According to DFT (LDA), monoclinic MoO5Zr [Pm] ((010) in-plane biaxial strain of +2%) (remark: doubtful) has an electron effective mass of 0.66 m_e.

According to r2SCAN+rVV10, InB7N8 [Cmm2] (at 8 GPa) has an electron effective mass of 0.72 m_e.

At the mBJ level, monoclinic S4Se2Sn3 [Cm] shows an electron effective mass of 0.43 m_e.

At the PW91 level, cubic sodium orthoantimonate [P-43n] ((111) in-plane biaxial strain of -2%) shows an electron effective mass of 0.43 m_e.